Simulation summary

[r2SCAN meta-GGA] ordered Ti₃In₀.₅Al₀.₅ (#187): stiffness coefficient c11 = 165 GPa, stiffness coefficient c12 = 107 GPa, stiffness coefficient c13 = 56.1 GPa, stiffness coefficient c33 = 212 GPa, stiffness coefficient c44 = 53.7 GPa
[r2SCAN meta-GGA] Ca₃Mg₂Cu₂As₄ (#164): stiffness coefficient c11 = 143 GPa, stiffness coefficient c12 = 42.5 GPa, stiffness coefficient c13 = 28.4 GPa, stiffness coefficient c33 = 95.0 GPa, stiffness coefficient c44 = 40.9 GPa, stiffness coefficient c14 = 1.2 GPa
[r2SCAN meta-GGA] Mg₂PdZn (#123): stiffness coefficient c11 = 100 GPa, stiffness coefficient c12 = 65.4 GPa, stiffness coefficient c13 = 67.5 GPa, stiffness coefficient c33 = 90.2 GPa, stiffness coefficient c44 = 63.9 GPa, stiffness coefficient c66 = 66.4 GPa
[r2SCAN meta-GGA] Sb₂(HPO₃)₃ (#2): stiffness coefficient c45 = -2.1 GPa, stiffness coefficient c46 = 2.8 GPa, stiffness coefficient c56 = -0.8 GPa
[r2SCAN+U] Mo₂O₂(PO₄)(P₂O₇) (#2): stiffness coefficient c45 = 0.2 GPa, stiffness coefficient c46 = 1.3 GPa, stiffness coefficient c56 = -0.4 GPa
[r2SCAN meta-GGA] alpha-LiUO₂(PO₄): stiffness coefficient c44 = 25.5 GPa, stiffness coefficient c55 = 49.8 GPa, stiffness coefficient c66 = 19.9 GPa, stiffness coefficient c14 = -9.6 GPa, stiffness coefficient c15 = 0.1 GPa, stiffness coefficient c16 = 8.0 GPa
[r2SCAN meta-GGA] Cu₂SnS₃ (#43): stiffness coefficient c44 = 41.3 GPa, stiffness coefficient c55 = 41.4 GPa, stiffness coefficient c66 = 17.6 GPa
[r2SCAN meta-GGA] TiVGeC (P-3m1): stiffness coefficient c11 = 317 GPa, stiffness coefficient c12 = 105 GPa, stiffness coefficient c13 = 118 GPa, stiffness coefficient c33 = 333 GPa, stiffness coefficient c44 = 151 GPa, stiffness coefficient c14 = -4.3 GPa
[r2SCAN+U] SrWF₆ (#2): stiffness coefficient c11 = 69.8 GPa, stiffness coefficient c12 = 20.4 GPa, stiffness coefficient c13 = 18.8 GPa, stiffness coefficient c22 = 62.9 GPa, stiffness coefficient c23 = 46.2 GPa, stiffness coefficient c33 = 66.4 GPa
[r2SCAN meta-GGA] NbWMo2 (Immm): stiffness coefficient c11 = 468 GPa, stiffness coefficient c12 = 152 GPa, stiffness coefficient c13 = 155 GPa, stiffness coefficient c22 = 402 GPa, stiffness coefficient c23 = 216 GPa, stiffness coefficient c33 = 408 GPa
[r2SCAN meta-GGA] NbW₄ (#12): stiffness coefficient c11 = 454 GPa, stiffness coefficient c12 = 202 GPa, stiffness coefficient c13 = 210 GPa, stiffness coefficient c22 = 461 GPa, stiffness coefficient c23 = 204 GPa, stiffness coefficient c33 = 452 GPa
[r2SCAN meta-GGA] Cu₆RhF₁₂ (#148): stiffness coefficient c15 = -4.1 GPa
[r2SCAN+rVV10] Ta2WSe6 (C2/m): stiffness coefficient c46 = 18.4 GPa
[r2SCAN meta-GGA] MnTi3S6 (P-31c): stiffness coefficient c11 = 142 GPa, stiffness coefficient c12 = 26.6 GPa, stiffness coefficient c13 = 24.5 GPa, stiffness coefficient c33 = 88.6 GPa, stiffness coefficient c44 = 36.0 GPa, stiffness coefficient c15 = 3.8 GPa
[r2SCAN+rVV10] C₈H₆Cl₂O₂ (#2): stiffness coefficient c24 = -0.5 GPa, stiffness coefficient c25 = 0.2 GPa, stiffness coefficient c26 = 0.4 GPa, stiffness coefficient c34 = 3.0 GPa, stiffness coefficient c35 = -5.7 GPa, stiffness coefficient c36 = 0.1 GPa
[r2SCAN+rVV10] BaSrRhZn (#160): stiffness coefficient c11 = 57.9 GPa, stiffness coefficient c12 = 32.9 GPa, stiffness coefficient c13 = 8.7 GPa, stiffness coefficient c33 = 28.4 GPa, stiffness coefficient c44 = 3.7 GPa, stiffness coefficient c14 = 1.3 GPa